DFT results

SrPbMo2O8 (I-4), [001] axis strained uniaxially by +0.8% / HSE06+BSE / lowest dipole-allowed exciton energy 3.706 eV / n(589 nm) with excitonic effects 2.264
NdHI2 (R3m) / mTASK (remark: not the ground state) / maximum local spin moment 2.923 μB
Cu2AuGaSe4 (I-42m), biaxial ε∥ = -2%, (100) plane / vdW-DF2 (remark: doubtful: the average over energy may be far from the value at the Fermi level itself, and can even change the other way) / DOS near EF (about ±0.2 eV) 0.595 states/eV per atom
LiSeAsS (Cm), biaxial ε∥ = +1%, (100) plane / GGA-PBEsol / hole conductivity effective mass (directional harmonic mean) 0.226 m_0 / median energy of optical excitations 1.165 eV
In4Al3NSb6 (R3m) / r2SCAN meta-GGA / DOS near EF (about ±0.4 eV) 0.102 states/eV per atom
3R-MoSe2 (R3m), -1% uniaxial strain along [0001] / LDA (VWN) / calculated Eg^dir 1.561 eV; vs observed: unstrained MoSe2 (2H, P63/mmc): smallest direct gap 1.69 eV (single crystal, 77 K, A exciton series limit, E perpendicular to c, exciton absorption series)
Y6CoBiSb (P-6), biaxial ε∥ = +3%, (10-10) plane / DFT-LDA (remark: doubtful: the average over energy may be far from the value at the Fermi level itself, and can even change the other way) / DOS near EF (about ±0.2 eV) 1.317 states/eV per atom
SrReTeO6 (P312) / LDA+U / total magnetic moment per atom 0.12 μB/atom